DFT results

Compound, Method, Remark, Result
In0.5Al0.5P/Al0.5625Ga0.4375As on GaAs(001), HSE06 + SOC, -, electron barrier from the first layer into the second 0.216 eV; hole barrier from the first layer into the second -0.459 eV; calculated first layer's gap 2.199 eV; calculated second layer's gap 1.956 eV
KNb0.5Sb0.5O3/Ba0.5Pb0.5TiO3 on Ba0.5Pb0.5TiO3(001), a dielectric-dependent hybrid + SOC, this method failed a lab check: barrier for electrons, electron barrier from the first layer into the second -0.780 eV
"interface of In0.125Al0.875As0.625P0.375 with In0.375Ga0.625As0.4375P0.5625, pseudomorphic on AlAs(001)", HSE06 + SOC, -, electron barrier from the first layer into the second -0.085 eV; hole barrier from the first layer into the second -0.407 eV; calculated first layer's gap 1.963 eV; calculated second layer's gap 1.471 eV
"interface of Ga0.5625In0.4375P with Ge, pseudomorphic on GaAs(110)", HSE06 + SOC, this method failed a lab check: barrier for electrons, electron barrier from the first layer into the second -0.228 eV
"interface of In0.9375Al0.0625As0.5P0.5 with In0.4375Ga0.5625As0.5625P0.4375, pseudomorphic on InP(001)", HSE06 + SOC, -, electron barrier from the first layer into the second 0.071 eV; hole barrier from the first layer into the second -0.099 eV; calculated first layer's gap 0.972 eV; calculated second layer's gap 0.944 eV
"interface of CdSe with AlSb, pseudomorphic on GaSb(110)", HSE06 + SOC, this method failed a lab check: barrier for electrons, electron barrier from the first layer into the second 1.281 eV
"interface of In0.125Al0.875As0.375P0.625 with In0.1875Al0.8125As0.1875P0.8125, pseudomorphic on AlP(001)", HSE06 + SOC, -, electron barrier from the first layer into the second 0.021 eV; hole barrier from the first layer into the second 0.137 eV; calculated first layer's gap 1.829 eV; calculated second layer's gap 1.987 eV
"interface of BaGe0.25Ti0.75O3 with PbTi0.5Sn0.5O3, pseudomorphic on PbTi0.5Sn0.5O3(001)", a dielectric-dependent hybrid + SOC, this method failed a lab check: barrier for electrons, electron barrier from the first layer into the second 0.663 eV
Ge/In0.6875Al0.3125P on Ge(110), HSE06 + SOC, this method failed a lab check: barrier for electrons, electron barrier from the first layer into the second 0.223 eV
"interface of GaP0.125As0.875 with AlAs, pseudomorphic on GaAs(001)", HSE06 + SOC, -, electron barrier from the first layer into the second 0.017 eV; hole barrier from the first layer into the second 0.554 eV; calculated first layer's gap 1.401 eV; calculated second layer's gap 1.971 eV
"interface of Ga0.6875Al0.3125N with GaN, pseudomorphic on GaN(10−10)", HSE06 + SOC, -, electron barrier from the first layer into the second -0.300 eV; calculated first layer's gap 3.695 eV; calculated second layer's gap 3.222 eV
In0.375Al0.375Ga0.25P/In0.25Ga0.75As0.1875P0.8125 on GaAs(001), HSE06 + SOC, -, electron barrier from the first layer into the second 0.031 eV; hole barrier from the first layer into the second -0.313 eV; calculated first layer's gap 2.108 eV; calculated second layer's gap 1.826 eV
"interface of GaP with GaAs0.0625P0.875Sb0.0625, pseudomorphic on GaP(001)", HSE06 + SOC, -, electron barrier from the first layer into the second -0.055 eV; hole barrier from the first layer into the second -0.316 eV; calculated first layer's gap 2.218 eV; calculated second layer's gap 1.847 eV
"interface of Ge with Ge0.65625Si0.34375, pseudomorphic on Si(001)", HSE06 + SOC, -, electron barrier from the first layer into the second -0.156 eV; hole barrier from the first layer into the second 0.369 eV; calculated first layer's gap 0.455 eV; calculated second layer's gap 0.668 eV
"interface of Y0.5La0.5ScO3 with BiLuO3, pseudomorphic on SrZr0.75Ti0.25O3(001)", a dielectric-dependent hybrid + SOC, this method failed a lab check: barrier for electrons, electron barrier from the first layer into the second -1.572 eV
"interface of Al0.25In0.75P with ZnTe0.5625S0.4375, pseudomorphic on InP(110)", HSE06 + SOC, this method failed a lab check: barrier for electrons, electron barrier from the first layer into the second 0.253 eV
"interface of GaAs with GaP0.625As0.375, pseudomorphic on GaAs(001)", HSE06 + SOC, -, electron barrier from the first layer into the second 0.215 eV; hole barrier from the first layer into the second 0.162 eV; calculated first layer's gap 1.304 eV; calculated second layer's gap 1.682 eV
"interface of AlSb0.5As0.5 with Al0.875Ga0.125As0.6875Sb0.3125, pseudomorphic on InP(001)", HSE06 + SOC, -, electron barrier from the first layer into the second -0.068 eV; hole barrier from the first layer into the second 0.023 eV; calculated first layer's gap 1.566 eV; calculated second layer's gap 1.521 eV
K0.5Ag0.5NbO3/K0.5Ag0.5Ta0.5Nb0.5O3 on SrTiO3(001), a dielectric-dependent hybrid + SOC, this method failed a lab check: barrier for electrons, electron barrier from the first layer into the second 0.313 eV
"interface of Ge0.1875Si0.8125 with Ge0.3125Si0.6875, pseudomorphic on Si(001)", HSE06 + SOC, -, electron barrier from the first layer into the second 0.045 eV; hole barrier from the first layer into the second -0.130 eV; calculated first layer's gap 0.980 eV; calculated second layer's gap 0.896 eV
Al0.9375Ga0.0625As/GaAs on GaAs(110), HSE06 + SOC, -, electron barrier from the first layer into the second -0.119 eV; hole barrier from the first layer into the second -0.541 eV; calculated first layer's gap 1.964 eV; calculated second layer's gap 1.304 eV
"interface of AlAs with Ga0.125Al0.875As, pseudomorphic on GaAs(001)", HSE06 + SOC, -, electron barrier from the first layer into the second 0.071 eV; hole barrier from the first layer into the second -0.077 eV; calculated first layer's gap 1.971 eV; calculated second layer's gap 1.965 eV
"interface of AlP0.6875As0.3125 with Al0.8125In0.1875P, pseudomorphic on Al0.8125In0.1875P(001)", HSE06 + SOC, -, electron barrier from the first layer into the second 0.070 eV; hole barrier from the first layer into the second 0.096 eV; calculated first layer's gap 2.070 eV; calculated second layer's gap 2.236 eV
"interface of GaSb0.125As0.875 with GaAs, pseudomorphic on AlAs(001)", HSE06 + SOC, -, electron barrier from the first layer into the second 0.034 eV; hole barrier from the first layer into the second 0.193 eV; calculated first layer's gap 1.044 eV; calculated second layer's gap 1.271 eV